Calculated properties

LAK on r²SCAN geometries gives an In atom (bonded to 4 O; to 5 O without the defect; 2.23 Å from the defect) at an O vacancy (charge +2; the missing O was bonded to 1 In and 3 Zn; nearest metals In at 2.2 Å, Zn at 2.3 Å, Zn at 2.4 Å, Zn at 2.5 Å and Ga at 3.6 Å) in amorphous InGaZnO4 of low density (5.24 g/cm³) (remark: such values missed their lab check, which had only other elements; a learned potential made the glass; includes a lasting rearrangement of the glass) a ¹¹⁵In quadrupole coupling C_Q (eQV_zz/h) of 172 MHz.
HSE06 on r²SCAN geometries gives an In atom (bonded to 6 O at 2.10 to 2.39 Å) in In-Ga-Zn oxide (amorphous, 3:1:2 metal atomic ratio) (melt-quench model no. 6, without defects) (remark: such values missed their lab check, which had only other elements; a learned potential made the glass) a ¹¹⁵In quadrupole coupling C_Q (eQV_zz/h) of 218 MHz.
r2SCAN predicts that an In atom (bonded to 5 O; 3.85 Å from the defect) at an O vacancy holding one H (charge +1; as H on metal; the missing O was bonded to 3 In and 1 Zn; nearest metals In at 2.1 Å, In at 2.2 Å, Zn at 2.4 Å, In at 2.8 Å and In at 3.4 Å) in In-Ga-Zn oxide (amorphous, 10:1:1 metal atomic ratio) (remark: such values missed their lab check, which had only other elements; a learned potential made the glass) has a ¹¹⁵In quadrupole coupling C_Q (eQV_zz/h) of 202 MHz and an EFG tensor asymmetry of 0.39.
r2SCAN predicts that an In atom (bonded to 5 O; 3.53 Å from the defect) at an O vacancy holding one H (charge -1; as H on metal; the missing O was bonded to 2 In and 2 Zn; nearest metals Zn at 1.8 Å, In at 2.0 Å, Zn at 2.3 Å, In at 2.7 Å and In at 3.7 Å) in amorphous In-Ga-Zn oxide (In:Ga:Zn = 5:1:6) (remark: such values missed their lab check, which had only other elements; a learned potential made the glass; it may ionize in a larger cell; metals trap two of the electrons, and in HSE06 such forms are almost never as stable as charge +1) has a ¹¹⁵In quadrupole coupling C_Q (eQV_zz/h) of 220 MHz and an EFG tensor asymmetry of 0.14.
LAK on r²SCAN geometries gives an In atom (neighbours O at 2.10, 2.12, 2.12, 2.23, 2.42 and 2.52 Å; nearest metal Zn at 3.27 Å; 3.18 Å from the defect) at interstitial H (charge +1; as a hydroxyl; nearest metals Zn at 2.5 Å, In at 2.7 Å, In at 2.8 Å, In at 3.2 Å and In at 3.2 Å) in In-Ga-Zn oxide (amorphous, 2:1:1 metal atomic ratio) (remark: such values missed their lab check, which had only other elements; a learned potential made the glass) a ¹¹⁵In quadrupole coupling C_Q (eQV_zz/h) of -126 MHz and an EFG tensor asymmetry of 0.77.
r²SCAN with semicore states predicts that an In atom (bonded to 6 O at 2.09 to 2.48 Å) in a-InZnO (In:Zn = 1:1) (melt-quench model no. 2, without defects) (remark: such values missed their lab check, which had only other elements; a learned potential made the glass) has a ¹¹⁵In quadrupole coupling C_Q (eQV_zz/h) of 347 MHz.
r2SCAN predicts that an In atom (bonded to 5 O; to 6 O without the defect; 2.21 Å from the defect) at an O vacancy (charge 0; the missing O was bonded to 3 In and 1 Ga; nearest metals Ga at 1.8 Å, In at 1.8 Å, In at 2.2 Å, In at 2.5 Å and Ga at 3.3 Å) in a-InGaO (In:Ga = 1:1) (remark: such values missed their lab check, which had only other elements; a learned potential made the glass) has a ¹¹⁵In quadrupole coupling C_Q (eQV_zz/h) of -220 MHz and an EFG tensor asymmetry of 0.33.
HSE06 on r²SCAN geometries predicts that an In atom (with a share of the trapped electrons; neighbours O at 2.10, 2.17, 2.19 and 2.23 Å; nearest metal In at 2.88 Å; 3.65 Å from the defect) at interstitial H (charge -1; as a hydroxyl; nearest metals Zn at 2.3 Å, Zn at 2.3 Å, Zn at 2.4 Å, Zn at 2.5 Å and Zn at 2.7 Å) in a-InZnO (In:Zn = 1:3) (remark: such values missed their lab check, which had only other elements; a learned potential made the glass; it may ionize in a larger cell; metals trap two of the electrons, and in HSE06 such forms are almost never as stable as charge +1; includes a lasting rearrangement of the glass) has a ¹¹⁵In quadrupole coupling C_Q (eQV_zz/h) of 174 MHz and an EFG tensor asymmetry of 0.68.
r²SCAN with semicore states predicts that an In atom (bonded to 6 O at 2.11 to 2.42 Å) in In-Ga-Zn oxide (amorphous, 4:1:1 metal atomic ratio) (melt-quench model no. 4, without defects) (remark: such values missed their lab check, which had only other elements; a learned potential made the glass) has a ¹¹⁵In quadrupole coupling C_Q (eQV_zz/h) of -104 MHz.
LAK on r²SCAN geometries predicts that an In atom (neighbours O at 2.09, 2.13, 2.21, 2.22 and 2.40 Å; H at 2.00 Å; nearest metal In at 3.35 Å; 2.0 Å from the defect) at interstitial H (charge -1; as H on metal; nearest metals In at 2.0 Å, In at 2.0 Å, In at 2.6 Å, In at 2.8 Å and In at 3.4 Å) in glassy In$_{2}$O$_{3}$ (remark: such values missed their lab check, which had only other elements; a learned potential made the glass; usually not the lowest form at this charge) has a ¹¹⁵In quadrupole coupling C_Q (eQV_zz/h) of 239 MHz and an EFG tensor asymmetry of 0.43.
r²SCAN with semicore states gives an In atom (bonded to 6 O at 2.10 to 2.56 Å) in a-InGaO (In:Ga = 2:1) (melt-quench model no. 2, without defects) (remark: such values missed their lab check, which had only other elements; a learned potential made the glass) a ¹¹⁵In quadrupole coupling C_Q (eQV_zz/h) of 112 MHz.
r2SCAN gives an In atom (bonded to 6 O at 2.04 to 2.47 Å) in a-InGaO (In:Ga = 3:1) (melt-quench model no. 2, without defects) (remark: such values missed their lab check, which had only other elements; a learned potential made the glass) a ¹¹⁵In quadrupole coupling C_Q (eQV_zz/h) of 319 MHz and an EFG tensor asymmetry of 0.07.
LAK on r²SCAN geometries predicts that an In atom (bonded to 5 O at 2.08 to 2.26 Å) in a-InGaO (In:Ga = 1:5) (melt-quench model no. 1, without defects) (remark: such values missed their lab check, which had only other elements; a learned potential made the glass) has a ¹¹⁵In quadrupole coupling C_Q (eQV_zz/h) of -300 MHz.
LAK on r²SCAN geometries predicts that an In atom (bonded to 5 O; 3.73 Å from the defect) at an O vacancy holding one H (charge +1; as H on metal; the missing O was bonded to 1 In, 1 Ga and 2 Zn; nearest metals Zn at 1.8 Å, Zn at 2.1 Å, In at 2.5 Å, Ga at 2.9 Å and Zn at 3.4 Å) in amorphous In-Ga-Zn oxide (In:Ga:Zn = 4:2:3) (remark: such values missed their lab check, which had only other elements; a learned potential made the glass) has a ¹¹⁵In quadrupole coupling C_Q (eQV_zz/h) of 203 MHz.
r2SCAN predicts that an In atom (with a share of the trapped electrons; neighbours O at 2.16, 2.21, 2.33, 2.34 and 2.46 Å; nearest metal In at 2.84 Å; 3.48 Å from the defect) at interstitial H (charge -1; as a hydroxyl; nearest metals Zn at 2.5 Å, Zn at 2.6 Å, Zn at 2.6 Å, In at 2.9 Å and In at 2.9 Å) in amorphous In-Ga-Zn oxide (In:Ga:Zn = 5:1:3) (remark: such values missed their lab check, which had only other elements; a learned potential made the glass; metals trap two of the electrons, and in HSE06 such forms are almost never as stable as charge +1; includes a lasting rearrangement of the glass) has a ¹¹⁵In quadrupole coupling C_Q (eQV_zz/h) of 233 MHz and an EFG tensor asymmetry of 0.59.
HSE06 on r²SCAN geometries predicts that an In atom (bonded to 5 O at 2.11 to 2.30 Å) in In-Ga-Zn oxide (amorphous, 2:2:1 metal atomic ratio) (melt-quench model no. 8, without defects) (remark: such values missed their lab check, which had only other elements; a learned potential made the glass) has a ¹¹⁵In quadrupole coupling C_Q (eQV_zz/h) of 279 MHz.
LAK on r²SCAN geometries predicts that an In atom (bonded to 4 O; to 5 O without the defect; 3.36 Å from the defect) at an O vacancy (charge +2; the missing O was bonded to 1 In, 1 Ga and 1 Zn; nearest metals In at 2.4 Å, Zn at 2.4 Å, Ga at 3.2 Å, Ga at 3.3 Å and In at 3.4 Å) in In-Ga-Zn oxide (amorphous, 1:3:2 metal atomic ratio) (remark: such values missed their lab check, which had only other elements; a learned potential made the glass; includes a lasting rearrangement of the glass) has a ¹¹⁵In quadrupole coupling C_Q (eQV_zz/h) of -261 MHz.
LAK on r²SCAN geometries predicts that an In atom (bonded to 6 O; 3.18 Å from the defect) at interstitial H (charge -1; as a hydroxyl; nearest metals Zn at 2.1 Å, In at 2.5 Å, In at 2.5 Å, In at 2.6 Å and In at 3.2 Å) in amorphous In-Zn oxide (In:Zn = 5:1) (remark: such values missed their lab check, which had only other elements; a learned potential made the glass; it may ionize in a larger cell; metals trap two of the electrons, and in HSE06 such forms are almost never as stable as charge +1) has a ¹¹⁵In quadrupole coupling C_Q (eQV_zz/h) of -130 MHz.
HSE06 on r²SCAN geometries gives an In atom (bonded to 5 O; 2.83 Å from the defect) at interstitial H (charge +1; as a hydroxyl; nearest metals Ga at 2.5 Å, Zn at 2.5 Å, Zn at 2.6 Å, Zn at 2.7 Å and In at 2.8 Å) in In-Ga-Zn oxide (amorphous, 1:1:4 metal atomic ratio) (remark: such values missed their lab check, which had only other elements; a learned potential made the glass) a ¹¹⁵In quadrupole coupling C_Q (eQV_zz/h) of 202 MHz.
HSE06 on r²SCAN geometries gives an In atom (bonded to 5 O at 2.09 to 2.16 Å) in In-Ga-Zn oxide (amorphous, 1:1:2 metal atomic ratio) (melt-quench model no. 2, without defects) (remark: such values missed their lab check, which had only other elements; a learned potential made the glass) a ¹¹⁵In quadrupole coupling C_Q (eQV_zz/h) of -191 MHz.
HSE06 on r²SCAN geometries predicts that an In atom (bonded to 6 O; to 5 O without the defect; 3.44 Å from the defect) at an O vacancy (charge 0; the missing O was bonded to 2 In and 1 Zn; nearest metals In at 1.7 Å, Zn at 1.8 Å, In at 1.9 Å, In at 3.3 Å and Zn at 3.3 Å) in In-Ga-Zn oxide (amorphous, 3:1:1 metal atomic ratio) (remark: such values missed their lab check, which had only other elements; a learned potential made the glass; it may ionize in a larger cell; includes a lasting rearrangement of the glass; the sign means little, as η is near 1) has a ¹¹⁵In quadrupole coupling C_Q (eQV_zz/h) of -198 MHz.
HSE06 on r²SCAN geometries predicts that an In atom (bonded to 5 O; to 6 O without the defect; 2.74 Å from the defect) at an O vacancy (charge 0; the missing O was bonded to 1 In, 2 Ga and 1 Zn; nearest metals Ga at 1.7 Å, Ga at 1.7 Å, Zn at 1.8 Å, In at 2.7 Å and Ga at 3.2 Å) in amorphous In-Ga-Zn oxide (In:Ga:Zn = 1:3:6) (remark: such values missed their lab check, which had only other elements; a learned potential made the glass) has a ¹¹⁵In quadrupole coupling C_Q (eQV_zz/h) of 290 MHz.
LAK on r²SCAN geometries predicts that an In atom (bonded to 5 O; 3.99 Å from the defect) at an O vacancy holding one H (charge -1; as H on metal; the missing O was bonded to 3 In and 1 Zn; nearest metals Zn at 1.8 Å, In at 1.8 Å, In at 2.2 Å, Zn at 2.9 Å and In at 3.2 Å) in a-InZnO (In:Zn = 2:1) (remark: such values missed their lab check, which had only other elements; a learned potential made the glass; it may ionize in a larger cell; metals trap two of the electrons, and in HSE06 such forms are almost never as stable as charge +1) has a ¹¹⁵In quadrupole coupling C_Q (eQV_zz/h) of -147 MHz.